DFT results

| Formula | Space group | Theory | Result | expt. |
|---|---|---|---|---|
| GaO4Sb | P2_1/c | a calculation of effective masses (r2SCAN on HSE06's structure, without spin-orbit coupling) | smallest principal effective mass of holes 1.32 mₑ; largest principal effective mass of holes 2.08 mₑ; vertical energy spacing from the valence band edge to the next band below 0.61 eV; min[E_CB2(k) − E_CB1(k)] for k near the CBM (r2SCAN) 4.01 eV; smallest separation ΔE_min to the next band for near-edge hole states 0.49 eV | - |
| Li2GeTeO6 | R3 | a calculation of effective masses (r2SCAN on HSE06's structure, without spin-orbit coupling) | smallest principal effective mass of holes 4.39 mₑ; largest principal effective mass of holes 8.08 mₑ; vertical energy spacing from the valence band edge to the next band below 0.16 eV; closest approach in energy of the next band to the lowest conduction band in the vicinity of the CBM 3.09 eV; smallest separation ΔE_min to the next band for near-edge hole states 0.02 eV | - |
| double perovskite Ba2MgMoO6 | - | a calculation of effective masses (r2SCAN on HSE06's structure, without spin-orbit coupling) | smallest principal effective mass of holes 2.27 mₑ; largest principal effective mass of holes 2.27 mₑ; vertical energy spacing from the valence band edge to the next band below 0.00 eV; closest approach in energy of the next band to the lowest conduction band in the vicinity of the CBM 0.77 eV; smallest separation ΔE_min to the next band for near-edge hole states 0.00 eV; larger of the average electron and hole effective masses in r2SCAN 2.27 mₑ | - |
| Ca3PbS4 | Cmmm | a calculation of effective masses (r2SCAN on HSE06's structure, without spin-orbit coupling) | smallest principal effective mass of holes 0.471 mₑ; largest principal effective mass of holes 7.368 mₑ; vertical energy spacing from the valence band edge to the next band below 0.96 eV | - |
| AlInSe3 | Cmc2_1 | a calculation of effective masses (r2SCAN on HSE06+D3's structure, without spin-orbit coupling) | smallest principal effective mass of holes 0.45 mₑ; largest principal effective mass of holes 2.26 mₑ; vertical energy spacing from the valence band edge to the next band below 0.46 eV; closest approach in energy of the next band to the lowest conduction band in the vicinity of the CBM 0.92 eV; smallest separation ΔE_min to the next band for near-edge hole states 0.08 eV; energy separation between the CBM and the opposite-spin conduction band edge 0.00 eV | - |
| WO3 | I4mm | r2SCAN+D4 | smallest principal effective mass of holes 1.05 mₑ; vertical energy spacing from the valence band edge to the next band below 1.47 eV; electron effective mass averaged in the layer plane 0.22 mₑ | - |
| Sr4CaAu2O8 | I4/mmm | a calculation of effective masses (r2SCAN on HSE06's structure, without spin-orbit coupling) | smallest principal effective mass of holes 1.38 mₑ; largest principal effective mass of holes 3.31 mₑ; vertical energy spacing from the valence band edge to the next band below 0.26 eV; closest approach in energy of the next band to the lowest conduction band in the vicinity of the CBM 1.10 eV; smallest separation ΔE_min to the next band for near-edge hole states 0.17 eV | - |
| LiSrAs | Pnma | a calculation of effective masses (r2SCAN on HSE06+D3's structure, without spin-orbit coupling) | smallest principal effective mass of holes 0.27 mₑ; largest principal effective mass of holes 0.95 mₑ; vertical energy spacing from the valence band edge to the next band below 0.12 eV; closest approach in energy of the next band to the lowest conduction band in the vicinity of the CBM 0.44 eV; smallest separation ΔE_min to the next band for near-edge hole states 0.06 eV; larger of the average electron and hole effective masses in r2SCAN 0.50 mₑ | - |
| Al2GeS2Si | P2_1/m | a calculation of effective masses (r2SCAN on HSE06's structure, without spin-orbit coupling) | smallest principal effective mass of holes 0.16 mₑ; vertical energy spacing from the valence band edge to the next band below 0.07 eV; closest approach in energy of the next band to the lowest conduction band in the vicinity of the CBM 0.00 eV; smallest separation ΔE_min to the next band for near-edge hole states 0.04 eV; energy separation between the CBM and the opposite-spin conduction band edge 0.00 eV; magnitude of the exchange splitting of the valence band edge 0.00 eV | - |
| Ga4AlN5 | Imm2 | a calculation of effective masses (r2SCAN on HSE06's structure, without spin-orbit coupling) | smallest principal effective mass of holes 0.39 mₑ; largest principal effective mass of holes 10.53 mₑ; vertical energy spacing from the valence band edge to the next band below 0.32 eV; closest approach in energy of the next band to the lowest conduction band in the vicinity of the CBM 2.04 eV; smallest separation ΔE_min to the next band for near-edge hole states 0.01 eV | - |
| perovskite GeO3Sr | - | a calculation of effective masses (r2SCAN on HSE06's structure, without spin-orbit coupling) | smallest principal effective mass of holes 1.71 mₑ; largest principal effective mass of holes 1.71 mₑ; vertical energy spacing from the valence band edge to the next band below 0.00 eV; closest approach in energy of the next band to the lowest conduction band in the vicinity of the CBM 5.00 eV; smallest separation ΔE_min to the next band for near-edge hole states 0.00 eV | - |
| Cl3MnNa | R-3 | r2SCAN+U+rVV10 | smallest principal effective mass of holes 4.48 mₑ; vertical energy spacing from the valence band edge to the next band below 0.31 eV | - |
| CuP3Si2 | Cc | a calculation of effective masses (r2SCAN on HSE06's structure, without spin-orbit coupling) | smallest principal effective mass of holes 0.28 mₑ; largest principal effective mass of holes 6.82 mₑ; vertical energy spacing from the valence band edge to the next band below 0.88 eV; closest approach in energy of the next band to the lowest conduction band in the vicinity of the CBM 0.69 eV; smallest separation ΔE_min to the next band for near-edge hole states 0.23 eV; larger of the average electron and hole effective masses in r2SCAN 0.60 mₑ | - |
| α-ClNZr | - | r2SCAN+D4 | smallest principal effective mass of holes 0.38 mₑ; vertical energy spacing from the valence band edge to the next band below 0.97 eV; electron effective mass averaged in the layer plane 0.38 mₑ | - |
| GaSSi | R-3m | a calculation of effective masses (r2SCAN on HSE06's structure, without spin-orbit coupling) | smallest principal effective mass of holes 0.32 mₑ; vertical energy spacing from the valence band edge to the next band below 0.00 eV; closest approach in energy of the next band to the lowest conduction band in the vicinity of the CBM 0.94 eV; smallest separation ΔE_min to the next band for near-edge hole states 0.00 eV; energy separation between the CBM and the opposite-spin conduction band edge 0.00 eV; magnitude of the exchange splitting of the valence band edge 0.00 eV | - |
| beta-SnS | Cmcm | a calculation of effective masses (r2SCAN on HSE06+D3's structure, without spin-orbit coupling) | smallest principal effective mass of holes 0.04 mₑ; largest principal effective mass of holes 0.49 mₑ; vertical energy spacing from the valence band edge to the next band below 2.00 eV; closest approach in energy of the next band to the lowest conduction band in the vicinity of the CBM 2.74 eV; smallest separation ΔE_min to the next band for near-edge hole states 1.60 eV | SnS (orthorhombic, Pnma): hole mass = 0.95 m_e (density-of-states) |